Computed values

Task: estimate the DFT-LDA result for the Pb$_4$SnS$_4$Te(11-20) surface in R3m, #160 (6.3 Å film) (remark: doubtful: the cells may differ in a second way, such as a distortion that only some of them made, so their differences needn't come from the stated change).
Answer: electron affinity 4.11 eV

Q: What does HSE06 hybrid DFT give for the (10-10) surface of KFeMo2O8 in P-3m1 (9.8 Å film)?
A: The electron affinity is 4.18 eV.

Task: estimate the r2SCAN meta-GGA result for a neutral oxygen interstitial (O$_{\mathrm{i}}$) in Zr$_8$NO$_3$ in C2/m, #12 (36-atom cell, from the pure elements).
Answer: ΔE$_f$ -5.06 eV

Task: estimate the r2SCAN meta-GGA result for Mg2Cu4SiGeS6Se2 in Cm.
Answer: V/N 19.7 Å³ per atom

Q: What does SCAN+rVV10 give for a neutral gallium-site vacancy (V$_{\mathrm{Ga}}$) (site 2 of 3) in ordered Ga$_{0.75}$Al$_{0.25}$P$_{0.75}$As$_{0.25}$ in Pmm2, #25 (32-atom cell) (remark: doubtful: the moment doesn't fit the electron count, so bands are partly filled on this k-mesh)?
A: The calculated max. energy gap near E$_F$ is 1.114 eV and the calculated E$_{gap}$ (HOMO-LUMO) is 0.000 eV.

Q: What does optB88-vdW give for zirconium replacing scandium (Zr$_{\mathrm{Sc}}$) (4-fold site) in Sc$_5$Si$_2$Sb in Fmmm, #69 (1 in 20)?
A: The density of states N(E) averaged over approximately E$_F$ ± 0.4 eV is 1.212 states/eV per atom.

Task: estimate the DFT (PBEsol) result for the (010) surface of CaPtGa2 in Cmcm (10.1 Å film).
Answer: density of states N(E) averaged over approximately E$_F$ ± 0.2 eV 0.474 states/eV per atom

Task: estimate the SCAN+rVV10 result for Ta$_3$Nb$_2$Se$_4$ in Cm, #8.
Answer: calculated bandgap energy 0.00 eV

Task: estimate the DFT (PBEsol) result for the Mg$_5$In$_2$Sn$_2$(001) surface in C2/m, #12 (18.5 Å film).
Answer: density of states N(E) averaged over approximately E$_F$ ± 0.2 eV 0.380 states/eV per atom

Q: What does HSE06 hybrid DFT give for the Zr$_6$MoAg(100) surface in C2/m, #12 (11.6 Å film)?
A: The work function φ is 3.83 eV.

Task: estimate the r2SCAN meta-GGA result for a neutral bromine-site vacancy (V$_{\mathrm{Br}}$) (20-fold site) in AgBi$_3$O$_4$Br$_2$ in Amm2, #38 (30-atom cell).
Answer: mean radial displacement of the defect's first coordination shell (positive outward) 0.002 Å and max. displacement of host atoms 0.077 Å

Q: What does r2SCAN+rVV10 give for Pt$_4$NiAlCo$_4$ in Cmmm, #65?
A: The density of states N(E) averaged over approximately E$_F$ ± 0.4 eV is 0.706 states/eV per atom, the spin polarization around the Fermi energy is -57.62 % and the maximum spin magnetic moment on a single atom is 2.188 Bohr magnetons.

Q: What does PET-OMAD-S+D3(BJ) (machine-learned potential) give for a neutral N vacancy (site 3 of 4) in YSc4GaN6 in P2/m (24-atom cell, from the pure elements)?
A: The ΔE$_f$ is 4.54 eV.

Q: What does DFT (PBEsol) give for a (001) film of Ti3Ni (about 8 Å thick)?
A: The density of states N(E) averaged over approximately E$_F$ ± 0.2 eV is 1.479 states/eV per atom.

Task: estimate the rev-vdW-DF2 result for a neutral interstitial nitrogen atom (N$_{\mathrm{i}}$) in Y$_8$Ge$_3$SbTe$_4$ in R-3m, #166 (32-atom cell).
Answer: density of states N(E) averaged over approximately E$_F$ ± 0.4 eV 0.200 states/eV per atom

Q: What does r2SCAN meta-GGA give for the HfNb$_2$Mo$_8$(001) surface in C2/m, #12 (6.9 Å film)?
A: The average nearest-neighbour interatomic distance is 2.600 Å, the film thickness t from the outermost nuclear positions is 5.885 Å and the minimum distance between any two atoms is 2.483 Å.

Task: estimate the HISS result for the SrHN(110) surface in I4mm, #107 (15.9 Å film) (remark: doubtful: it includes the strain energy of another functional's geometry).
Answer: surface energy σ 0.23 J/m2

Task: estimate the DFT (PBEsol) result for the Ta$_2$AlO$_6$(100) surface in P4$_2$/mnm, #136 (7.0 Å film).
Answer: surface energy σ 1.17 J/m2

Task: estimate the MS-PBEl result for Sc3Ga in Pm-3m.
Answer: density of states N(E) averaged over approximately E$_F$ ± 0.2 eV 1.661 states/eV per atom and ⟨v$_F$⟩ 2.038 10⁵ m/s

Q: What does DFT (PBEsol) give for the (010) surface of TaNbO5 in P21/m (5.7 Å film)?
A: The ionization potential (IP) is 6.18 eV.

Q: What does r2SCAN meta-GGA give for B substituting for C in Hf2Ru6C in Fm-3m (1 in 4)?
A: The substitution energy E$_{sub}$ is -0.33 eV.

Q: What does HSE06 hybrid DFT give for tellurium replacing antimony (Te$_{\mathrm{Sb}}$) (next to 4 Ga) in Ga$_5$AlAs$_4$Sb$_2$ in P3m1, #156 (1 in 8) (remark: doubtful: it includes the strain energy of another functional's geometry)?
A: The substitution energy E$_{sub}$ is 0.43 eV.

Task: estimate the DFT (PBEsol) result for Au substituting for Ti in L12 TiPt3 in Pm-3m (1 in 8) (remark: doubtful).
Answer: substitution energy E$_{sub}$ 2.67 eV

Q: What does PET-OMAD-S (machine-learned potential) give for ordered ZnS$_{0.2}$Se$_{0.4}$Te$_{0.4}$ in I-4m2, #119?
A: The arithmetic mean of the Voigt and Reuss shear moduli is 27.12 GPa, the Hill-averaged Young's modulus is 70.42 GPa, the stiffness matrix element C11 is 101.4 GPa, the stiffness matrix element C12 is 27.90 GPa, the stiffness matrix element C13 is 46.43 GPa and the stiffness matrix element C33 is 80.18 GPa.

Task: estimate the AM05 result for Ba3Ru4Ga4 in I-43m.
Answer: formation energy -0.18 eV atom⁻¹

Task: estimate the SOGGA result for SrNiIn$_4$ in Cmcm, #63 (remark: doubtful: it includes the strain energy of another functional's geometry).
Answer: formation energy -0.34 eV atom⁻¹

Q: What does DFT-LDA give for a neutral oxygen interstitial (O$_{\mathrm{i}}$) in cubic KTaO$_3$ (40-atom cell, from the pure elements) (remark: doubtful: it includes the strain energy of another functional's geometry)?
A: The ΔE$_f$ is 1.25 eV.

Task: estimate the HISS result for a 2D form of Sn$_4$PtS$_9$Se in Cm, #8 (2 layers) (remark: doubtful).
Answer: ionization potential (IP) 7.53 eV

Task: estimate the GAM result for a neutral nitrogen-site vacancy (V$_{\mathrm{N}}$) (site 4 of 6) in ordered Sc$_{0.75}$Al$_{0.25}$N in P2/m, #10 (32-atom cell).
Answer: calculated E$_{gap}$ (HOMO-LUMO) 0.000 eV

Task: estimate the r2SCAN meta-GGA result for the Y$_4$N$_2$S$_2$Se(010) surface in C2/m, #12 (7.6 Å film).
Answer: electron affinity 2.55 eV

Q: What does vdW-DF-cx give for tin replacing aluminum (Sn$_{\mathrm{Al}}$) (site 2 of 4) in In$_2$Al$_4$As$_5$Sb in P3m1, #156 (1 in 16) (remark: doubtful: it includes the strain energy of another functional's geometry)?
A: The substitution energy E$_{sub}$ is 1.25 eV.

Task: estimate the r2SCAN meta-GGA result for a neutral cobalt-site vacancy (V$_{\mathrm{Co}}$) (6-fold site) in Hf$_2$Co$_3$Si$_4$ in P2$_1$/c, #14 (36-atom cell).
Answer: density of states N(E) averaged over approximately E$_F$ ± 0.4 eV 0.448 states/eV per atom